* TiPt4S10 [P-3m1], neutral S monovacancy (site 4 of 5), 45 atoms per supercell, pure elements as reference: r2SCAN+rVV10 E_f 2.12 eV
* Ti2MnFePt2Al2 [P-4m2], neutral antisite Al on the Ti sublattice, 32 atoms per supercell, pure elements as reference: DFT (r2SCAN) (remark: doubtful) E_f -0.62 eV
* Sc2InN3 [C2/c], neutral Sc monovacancy (site 1 of 2), 36 atoms per supercell, pure elements as reference: DFT (PBEsol) (remark: doubtful) E_f 9.38 eV
* LaNi2Al3 [P6/mmm], neutral antisite Ni on the Al sublattice, 36 atoms per supercell, pure elements as reference: hybrid DFT (HSE06) (remark: doubtful: it includes the strain energy of another functional's geometry) E_f 0.93 eV
* TiTaFeCo [F-43m], neutral antisite Ta on the Fe sublattice, 32 atoms per supercell, pure elements as reference: DFT (r2SCAN) E_f 1.27 eV
* magnesium sulfide [Pmmn], neutral S self-interstitial, supercell of 72 atoms, under sulfur-rich conditions: hybrid DFT (HSE06) (remark: doubtful: it includes the strain energy of another functional's geometry) E_f 0.63 eV
* TaRhP [P31m], neutral Rh-on-P antisite (9-fold site), 27-atom cell, from the pure elements: r2SCAN+SOC (remark: doubtful: it includes the strain energy of another functional's geometry) E_f 1.80 eV
* Au3Ag7Zn [P3], neutral Au self-interstitial, 33 atoms per supercell, pure elements as reference: r2SCAN+SOC (remark: doubtful: it includes the strain energy of another functional's geometry) E_f -0.69 eV
* YRhInGa4 [P4/mmm], neutral antisite In on the Rh sublattice, 28 atoms per supercell, pure elements as reference: DFT (PBEsol) E_f 3.42 eV
* PtPdSi [P4/nmm], neutral antisite Pt on the Pd sublattice, 24 atoms per supercell, pure elements as reference: DFT (r2SCAN) E_f 0.15 eV
* Hf6PdGa2 [P-62m], neutral Ga vacancy, 27-atom cell, from the pure elements: r2SCAN+SOC (remark: doubtful: it includes the strain energy of another functional's geometry) E_f 3.54 eV
* Ba2Ag3ZnAl4 [P-4m2], neutral Zn monovacancy, 40 atoms per supercell, pure elements as reference: r2SCAN+SOC E_f 1.08 eV
* Nb2Mn3Ir [P63/mmc], neutral Mn monovacancy, 36 atoms per supercell, pure elements as reference: DFT (r2SCAN) (remark: doubtful: the cells may be in different spin or electronic states, so their differences needn't come from the stated change) E_f -0.95 eV
* MnCo3Ga2 [Cmmm], neutral Ga-on-Mn antisite, 24-atom cell, from the pure elements: r2SCAN+rVV10 (remark: doubtful: it includes the strain energy of another functional's geometry) E_f -0.02 eV
* CaHf4S8 [R-3m], neutral Hf monovacancy (site 2 of 2), 26 atoms per supercell, pure elements as reference: DFT (PBEsol) E_f 5.95 eV
* In6AlP7 [Cm], neutral In monovacancy (site 3 of 3), 28 atoms per supercell, pure elements as reference: AM05 (remark: doubtful: it includes the strain energy of another functional's geometry) E_f 4.19 eV
* Re3P4 [P-1], neutral P monovacancy (next to 1 P and 4 Re), supercell of 35 atoms, under rhenium-rich conditions: r2SCAN+SOC (remark: doubtful: it includes the strain energy of another functional's geometry) E_f 2.65 eV
* Ga3Al2BAs6 [P3m1], neutral antisite Ga on the As sublattice (site 5 of 6), 48 atoms per supercell, pure elements as reference: MACE-MPA-0 (machine-learned potential) E_f 1.27 eV
* Cs2WClBr5 [I4mm], neutral W self-interstitial, 36 atoms per supercell, pure elements as reference: hybrid DFT (HSE06) (remark: doubtful: it includes the strain energy of another functional's geometry) E_f 2.87 eV
* ZrTiV2Si8 [P1], neutral N interstitial defect, 36 atoms per supercell, pure elements as reference: DFT (r2SCAN) E_f 0.41 eV
* GaAl3As4 [Cm], neutral As interstitial, 32-atom cell, from the pure elements: DFT (r2SCAN) E_f 3.69 eV
* Ti3Sb [I4/mmm], neutral Ti monovacancy (site 2 of 2), supercell of 36 atoms, under titanium-rich conditions: DFT (r2SCAN) E_f 1.58 eV
* Co2PdAl3 [P4/mmm], neutral Pd monovacancy, 24 atoms per supercell, pure elements as reference: SCAN (remark: doubtful: it includes the strain energy of another functional's geometry) E_f 1.97 eV
* In7GaP4As4 [Pmm2], neutral O interstitial, 32-atom cell, from the pure elements: r2SCAN+D3(BJ)-ATM E_f -1.39 eV
* Mg2HgZnTe4 [Pm], neutral Mg self-interstitial, 32 atoms per supercell, pure elements as reference: hybrid DFT (HSE06) (remark: doubtful: it includes the strain energy of another functional's geometry) E_f -0.18 eV
* BaMgGa3 [I-4m2], neutral antisite Ba on the Mg sublattice, 25 atoms per supercell, pure elements as reference: r2SCAN+SOC (remark: doubtful: it includes the strain energy of another functional's geometry) E_f 1.65 eV
* La2Ni3AuAs4 [P-4m2], neutral Ni-on-Au antisite, 40-atom cell, from the pure elements: OFR2 (remark: doubtful: it includes the strain energy of another functional's geometry) E_f -0.69 eV
* HfZrCr4 [F-43m], neutral Hf vacancy, 24-atom cell, from the pure elements: MS2 (remark: doubtful: it includes the strain energy of another functional's geometry) E_f 5.49 eV
* NaMgCuF6 [P312], neutral Cu self-interstitial, 27 atoms per supercell, pure elements as reference: hybrid DFT (HSE06) (remark: doubtful: it includes the strain energy of another functional's geometry) E_f -3.07 eV
* Ba3InSe4Cl [I4/mcm], neutral In monovacancy, 36 atoms per supercell, pure elements as reference: DFT (PBEsol) E_f 3.38 eV
* CaLa2Pd2 [P4/mbm], neutral Ca monovacancy, 30 atoms per supercell, pure elements as reference: hybrid DFT (HSE06) (remark: doubtful: it includes the strain energy of another functional's geometry) E_f 0.98 eV
* Ga8TeSe3S4 [Pm], neutral antisite Ga on the Se sublattice (site 2 of 3), 32 atoms per supercell, pure elements as reference: PET-OMat-S (machine-learned potential) (remark: doubtful: it includes the strain energy of another functional's geometry) E_f 2.87 eV